Computed values

Crystal	Symmetry	Case	experiment	Theory	Remark	Result
LiMgAuSn	F-43m	-	-	DFT (PBE)	-	lowest zone-center optical phonon frequency (negative if imaginary) 106.7 cm^-1
HfGeO4	Cmmm	-3% biaxial strain in the (001) plane	-	SevenNet-l3i5 (machine-learned potential)	-	lowest zone-center optical phonon frequency (negative if imaginary) 108.4 cm^-1
Cu2SBr2	Pmmm	-	-	DFT-LDA	-	lowest zone-center optical phonon frequency (negative if imaginary) 18.54 cm^-1
Ba3S2Se	P-6m2	-	-	SCAN	-	lowest zone-center optical phonon frequency (negative if imaginary) 61.89 cm^-1
rock-salt AlN	-	+1% uniaxial strain along [111]	-	PBEsol+D3	-	lowest zone-center optical phonon frequency (negative if imaginary) 476.0 cm^-1
Ti2PbBaO6	Amm2	-	-	MACE-MPA-0+D3(BJ) (machine-learned potential)	-	lowest zone-center optical phonon frequency (negative if imaginary) 34.08 cm^-1
Au2S	Pn-3m	at 6 GPa	-	DFT (PBEsol)	-	lowest zone-center optical phonon frequency (negative if imaginary) -34.64 cm^-1
KCsHCl	P4mm	-	-	SevenNet-l3i5 (machine-learned potential)	-	lowest zone-center optical phonon frequency (negative if imaginary) 47.29 cm^-1
SnSiGe2	P3m1	-	-	DFT (PBE)	-	lowest zone-center optical phonon frequency (negative if imaginary) 41.44 cm^-1
1T-TaSe2	P-3m1	-	-	optB88-vdW	-	lowest zone-center optical phonon frequency (negative if imaginary) 133.4 cm^-1
PbCdSSe	R3m	-	-	DFT (PBEsol)	-	lowest zone-center optical phonon frequency (negative if imaginary) 64.75 cm^-1
NiPd2PtGe2	P-4m2	-	-	MACE-MPA-0 (machine-learned potential)	-	lowest zone-center optical phonon frequency (negative if imaginary) 72.55 cm^-1
NbV2	P-3m1	-	-	PET-OMat-S (machine-learned potential)	-	lowest zone-center optical phonon frequency (negative if imaginary) -119.0 cm^-1
MnSi2	I4/mmm	-	-	SevenNet-l3i5 (machine-learned potential)	doubtful: it relaxed to a cell whose proportions differ from the given one's by over 8%	lowest zone-center optical phonon frequency (negative if imaginary) 285.8 cm^-1
Co2Ru3Si10	I4/mmm	-	-	SevenNet-l3i5 (machine-learned potential)	doubtful: it relaxed to a cell whose proportions differ from the given one's by over 8%	lowest zone-center optical phonon frequency (negative if imaginary) 82.85 cm^-1
ZrSiO4	F-43m	-	ZrSiO4 (phase not stated): electronic permittivity 3.8 (refractive index squared); ZrSiO4 (zircon): refractive index 1.923 (at 589 nm, 293 K, birefringent crystal); ZrSiO4 (zircon, I41/amd): size of the birefringence 0.059 (high-type zircon)	DFT (PBE)	-	lowest zone-center optical phonon frequency (negative if imaginary) 46.88 cm^-1; orientationally averaged electronic relative permittivity ε_r,∞ 2.311; isotropically averaged refractive index n(λ → ∞) 1.520; signed birefringence (n_ε − n_ω) 0.000